Computed values

Within r2SCAN meta-GGA, Sc₂Se₂Te (space group #71) is found to have a volume of 27 Å³/atom.
Within DD-r2SCANH, wurtzite AlN (space group #186) is found to have a calculated smallest direct gap of 6.552 eV. Experiment gives it a band gap of 6.2 eV (2H, 300 K).